Computed values

compound	symmetry	system	theory	remark	result
interstitial H in the SiO₂/Si(110) interface region	-	7.7 Å into the Si from interface 1, bonded to 2 Si at charge +1, bonded to 1 Si at charge -1, Fermi level at the VBM of Si, against H2 molecules	DFT-r2SCAN	one site in one model; not checked against measurements	formation energy (charge +1) 1.06 eV; formation energy (charge 0) 1.72 eV; formation energy (charge -1) 2.20 eV
Ru(dmbd)(CO)2 adsorbed on Ru(10-15)	-	dmbd: 2,3-dimethylbutadiene	rev-vdW-DF2	this method missed its lab check; a bond is so stretched that an adsorbate may be little more than its pieces	formation energy (against Ru(s), CH4(g), H2O(g) and H2(g)) 4.67 eV
Al(C2H5)3Br adsorbed on Al-terminated Al3Ti(110)	-	-	rev-vdW-DF2	this method missed its lab check	formation energy (against Al(s), HBr(g), CH4(g) and H2(g)) 1.94 eV
c-C(CHCH₃)CHCHCHCHCH/Mo(321)	-	-	optB88-vdW//rev-vdW-DF2	the same calculation in rev-vdW-DF2 missed its lab check	formation energy (against CH4(g) and H2(g)) 4.83 eV
SiH₂I adsorbate on a tetragonal MoSi₂(112) slab with Si termination and a pre-existing Mo adlayer of 19.4 atoms nm⁻²	-	lateral cell area: 1.24 nm²	optB88-vdW//rev-vdW-DF2	the same calculation in rev-vdW-DF2 missed its lab check on clean surfaces; the surface itself rearranges; an adsorbed state may be short-lived	formation energy (against SiH4(g), HI(g) and H2(g)) -3.43 eV; change in adsorption energy from the clean surface (positive if weaker) -1.66 eV
V_O in a-In-Ga-Zn-O (In:Ga:Zn = 3:1:2)	-	site mean, EF set to the CBM, μ = ½E(O₂)	HISS	a learned potential made the glass; not checked against measurements	formation energy (charge +2) 3.61 eV
Rh(CH₃CH(CH₂)CH₃)F₃* on Al–Rh-terminated RhAl(110)	-	-	rev-vdW-DF2	this method missed its lab check	formation energy (against Rh(s), CH4(g), HF(g) and H2(g)) 0.95 eV
nitrogen vacancy near the Si₃N₄/Si(001) interface	-	4.3 Å into the a-Si₃N₄ layer from interface 2, bonded to 3 Si, EF at EV(Si), reference: N₂ molecules	DFT-HSE06	one site in one model; not checked against measurements	formation energy (charge +1) 4.38 eV; formation energy (charge 0) 4.99 eV; formation energy (charge -1) 6.42 eV
cyclo[CCHCHCHCH] adsorbed on Rh(111) precovered with 3.0 I per nm²	-	1.01 nm² cell	r2SCAN+rVV10//rev-vdW-DF2	the same calculation in rev-vdW-DF2 missed its lab check on clean surfaces; the slab's lower magnetic state isn't used	formation energy (against CH4(g) and H2(g)) 5.44 eV; change in adsorption energy from the clean surface (positive if weaker) 0.13 eV
Hf(NH)I3 adsorbed on Hf/N-terminated HfN(100)	-	-	optB88-vdW//rev-vdW-DF2	the same calculation in rev-vdW-DF2 missed its lab check; the program warned about an electronic state	formation energy (against Hf(s), HI(g), NH3(g) and H2(g)) -9.51 eV
C adatom on the Ir(111) surface with an initial CH areal density of 3.9 nm⁻²	-	lateral cell area: 1.03 nm²	RPBE//rev-vdW-DF2	the same calculation in rev-vdW-DF2 missed its lab check on clean surfaces	formation energy (against CH4(g) and H2(g)) 2.09 eV; change in adsorption energy from the clean surface (positive if weaker) 0.35 eV
SiHI2 adsorbed on Si-terminated IrSi(011) (axes b < a < c)	-	-	optB88-vdW//rev-vdW-DF2	the same calculation in rev-vdW-DF2 missed its lab check; some starts fell apart, so it may be short-lived	formation energy (against HI(g), SiH4(g) and H2(g)) -3.38 eV
interstitial F in non-crystalline In-Zn oxide of metal ratio In:Zn = 2:1	-	site mean, EF set to the CBM, μ = ½E(F₂)	DFT-r2SCAN	a learned potential made the glass; not checked against measurements	formation energy (charge -1) -2.90 eV
CH₂CHCH adsorbed on the Al/Ni-terminated NiAl(110) surface	-	-	r2SCAN+rVV10//rev-vdW-DF2	the same calculation in rev-vdW-DF2 missed its lab check	formation energy (against CH4(g) and H2(g)) 3.58 eV
SiClI/RhSi(011) (MnP-type, Si-terminated, axes b < a < c)	-	-	r2SCAN+rVV10//rev-vdW-DF2	the same calculation in rev-vdW-DF2 missed its lab check	formation energy (against HCl(g), SiH4(g), HI(g) and H2(g)) -3.16 eV
interstitial fluorine in amorphous indium gallium zinc oxide (In:Ga:Zn = 2:2:1)	-	fluoride site at q = -1, F–In bond lengths 2.13 and 2.16 Å, Fermi level at the CBM, referenced to ½F₂	DFT-r2SCAN	a learned potential made the glass; not checked against measurements; one site in one model	formation energy (charge -1) -3.08 eV
cyclo[CCCHCHCH]* on Ni/Si-terminated NiSi(111)	-	-	r2SCAN+rVV10//rev-vdW-DF2	the same calculation in rev-vdW-DF2 missed its lab check	formation energy (against CH4(g) and H2(g)) 5.95 eV
SiClI adsorbed on the Co/Si-terminated CoSi(100) surface	-	-	optB88-vdW//rev-vdW-DF2	the same calculation in rev-vdW-DF2 missed its lab check	formation energy (against HCl(g), SiH4(g), HI(g) and H2(g)) -3.04 eV
interstitial H2O (molecular or as 2 OH) in amorphous InGaZnO₄ quenched at 270 K/ps	-	at a site beside a void where it rests at charge 0 as two hydroxyls, with O bonded to Ga at 1.99 Å, Zn at 2.02 Å, Zn at 2.03 Å, and O bonded to Ga at 2.03 Å, In at 2.26 Å, In at 2.46 Å, Fermi level at the conduction band minimum, against water vapour	HSE06 (relaxed in HSE06)	a learned potential made the glass; not checked against measurements, and a related check on crystals missed; without dispersion; one site in one model	formation energy (charge 0) -1.34 eV
an O vacancy near the interface of amorphous HfO2 on amorphous InGaZnO4	-	1.8 Å into the amorphous HfO2 from interface 2, at a site bonded to 3 Hf, Fermi level at the VBM of amorphous InGaZnO4, against O2 molecules	DFT-r2SCAN	one site in one model; the defect moves or rebonds away from this site; not converged with the cell's size; a lower structure may be missing; not checked against measurements	formation energy (charge +2) -1.47 eV
W vacancy (V_W) in amorphous Ta₄₀W₃₅Si₂₅	-	avg. over sites	RPBE on r2SCAN geometries	not checked against measurements; a learned potential made the glass; only 2 sites gave a value; sites were chosen for an easy hop of the host's atom	formation energy (against bulk W) 1.57 eV
interstitial O in non-crystalline In-Zn oxide of metal ratio In:Zn = 1:5	-	at a site where it rests at charge 0 as a peroxide ion, with O bonded to Zn at 1.99 Å, In at 2.21 Å, and O bonded to Zn at 2.03 Å, In at 2.20 Å, In at 2.47 Å, Fermi level at the conduction band minimum, against ½O2	HISS	a learned potential made the glass; not checked against measurements, and a related check on crystals missed; one site in one model	formation energy (charge 0) 0.53 eV; formation energy (charge -2) -1.73 eV
SiH₃ adsorbed on the Si/Ti-terminated Ti₅Si₃(0001) surface	-	-	rev-vdW-DF2	this method missed its lab check; the program warned about an electronic state	formation energy (against SiH4(g) and H2(g)) -2.10 eV
TaNBr4 adsorbed on N-terminated ε-TaN(10-11)	-	-	RPBE//rev-vdW-DF2	the same calculation in rev-vdW-DF2 missed its lab check; some starts fell apart, so it may be short-lived	formation energy (against Ta(s), HBr(g), NH3(g) and H2(g)) -6.64 eV
B2 adsorbed on Al-terminated theta-CuAl₂(001)	-	-	r2SCAN+rVV10//rev-vdW-DF2	the same calculation in rev-vdW-DF2 missed its lab check	formation energy (against BH3(g) and H2(g)) -0.82 eV
nitrogen vacancy near the Si₄O₅N₂/Si(001) interface	-	1.9 Å into the a-Si₄O₅N₂ layer from interface 2, bonded to 3 Si, EF at EV(Si), reference: N₂ molecules	DFT-r2SCAN	one site in one model; the defect moves or rebonds away from this site; not checked against measurements	formation energy (charge +1) 3.37 eV
HfB₂	P6/mmm	v_Hf[0], chemical-potential range limited by precipitation of the pure elements or by vacancies forming spontaneously, without other compounds as competing phases	RPBE on r2SCAN geometries	not checked against measurements; may not be converged with the cell's size	formation energy (Hf-rich) 4.33 eV; formation energy (B-rich) 1.39 eV
Ru(tmm) adsorbed on Ru/Si-terminated CsCl-type RuSi(110)	-	tmm: trimethylenemethane	r2SCAN+rVV10//rev-vdW-DF2	the same calculation in rev-vdW-DF2 missed its lab check	formation energy (against Ru(s), CH4(g) and H2(g)) 4.80 eV
interstitial fluorine in amorphous indium gallium zinc oxide (In:Ga:Zn = 1:3:2)	-	fluoride site at q = -1, bond lengths F–Zn 1.96 Å and F–Ga 1.98 Å, EF at the CBM, referenced to ½F₂	DFT-HSE06	a learned potential made the glass; not checked against measurements; one site in one model	formation energy (charge -1) -3.41 eV
oxygen vacancy (V_O) close to the interface between amorphous Al₂O₃ and amorphous SiO₂	-	a-Al₂O₃, 1.2 Å from interface 2, 2-Al-bonded site, EF at a-Al₂O₃ VBM, chemical potential from the O₂ molecule	HISS	one site in one model; not checked against measurements	formation energy (charge +1) 3.09 eV; formation energy (charge 0) 6.10 eV
V_O near the SiO₂/GaN(11̄00) interface	-	SiO₂ (amorphous), 4.3 Å in from interface 2, site with silicon coordination 2, μe at the GaN valence band top, energy referred to O₂ molecules	HISS	one site in one model; not checked against measurements	formation energy (charge +1) 3.45 eV; formation energy (charge 0) 5.65 eV
O₂ molecule at an interstitial site in amorphous InGaZnO with an In:Ga:Zn ratio of 4:2:3	-	at a site beside a void where it rests at charge -1 as a superoxide ion, with O bonded to Zn at 2.10 Å, Zn at 2.17 Å, and O bonded to Zn at 2.05 Å, Zn at 2.48 Å, Fermi level at the conduction band minimum, against O2 gas	DFT-HSE06	a learned potential made the glass; not checked against measurements, and a related check on crystals missed; without dispersion; one site in one model; includes a lasting rearrangement of the glass	formation energy (charge -1) 0.73 eV